Simulation summary

| compound | system | theory | remark | result |
|---|---|---|---|---|
| amorphous Si3N4 with 4.3 NH2 and 4.3 NH per 100 Å² of surface | reaction MoCl5 → MoCl5* (in which the surface's Si-N bond parts), 1.16 nm² cell | HSE06-D3(BJ)//r2SCAN+rVV10 | r2SCAN+rVV10 missed its lab check on barriers; its edge-sharing tetrahedra may be unusually reactive; one patch of a glass that a learned potential made; the slab has a lower form | apparent barrier (transition state vs. separated reactants) -1.20 eV |
| amorphous SiO2 film surface with an areal OH density of 4.1/nm² | reaction O-H* + HfI4 → O-HfI3* + HI at a full inhibitor layer of (dimethylamino)trimethylsilane (bound by SiMe3(NMe2) + H* → SiC3H9* + C2H7N; 2.8 per nm²), 1.45 nm² cell | HSE06-D3(BJ)//r2SCAN+rVV10 | not checked against measurements; an unconfirmed saddle; one patch of a glass that a learned potential made; the slab has a lower form | apparent barrier (transition state vs. separated reactants) 1.22 eV; ΔE‡ (from the adsorbed state) 1.89 eV; shift of the transition-state energy by the inhibitor, inhibited less uninhibited surface, each at its best site 2.16 eV |
| pristine Ru(0001) | reaction C2H3O2* + H2O → AcOH + OH* at a full inhibitor layer of acetic acid (bound by AcOH → C2H3O2* + ½ H2; 7.6 per nm²), 1.57 nm² cell | optB88-vdW//r2SCAN+rVV10 | r2SCAN+rVV10 missed its lab check on layers' densities and losses | apparent barrier (transition state vs. separated reactants) 0.77 eV; reaction energy from the separated reactants to the adsorbed products 0.63 eV; ΔEr for non-interacting reactants going to non-interacting products 1.50 eV; by-product desorption energy 0.86 eV |
| amorphous Al2O3 film surface with an areal OH density of 7.2/nm² | reaction O-H* + GeCl4 → O-GeCl3* + HCl, 1.11 nm² cell | r2SCAN+rVV10 | this method missed its lab check on barriers; one patch of a glass that a learned potential made; the slab has a lower form | apparent barrier (transition state vs. separated reactants) -0.67 eV |
| amorphous HfO2 film surface with an areal OH density of 6.7/nm² | reaction O-H* + Hf(NEtMe)4 → O-Hf(NEtMe)3* + HNEtMe (Hf(NEtMe)4 = tetrakis(ethylmethylamido)hafnium) at a full inhibitor layer of acetylacetone (enol) (bound by Hacac + OH* → C5H7O2* + H2O; 3.3 per nm²), less one molecule per cell,, 1.19 nm² cell | HSE06-D3(BJ)//r2SCAN+rVV10 | not checked against measurements; one patch of a glass that a learned potential made | apparent barrier (transition state vs. separated reactants) 0.69 eV; shift of the transition-state energy by the inhibitor, inhibited less uninhibited surface, each at its best site 2.89 eV; reaction energy from the separated reactants to the adsorbed products 0.70 eV; ΔEr for non-interacting reactants going to non-interacting products 1.05 eV |
| bare W(110) | reaction HfI4 → HfI3* + I* at a full inhibitor layer of butylphosphonic acid (bound by BuPO3H2 → PC4H10O3* + ½ H2; 5.4 per nm²), less one molecule per cell,, 1.48 nm² cell | r2SCAN+rVV10 | not checked against measurements; the inhibitors move aside, over an unknown barrier; the reference layer relaxed to a lower form; the top may be a constrained point on the way into the layer | apparent barrier (transition state vs. separated reactants) 0.83 eV; shift of the transition-state energy by the inhibitor, inhibited less uninhibited surface, each at its best site 6.03 eV |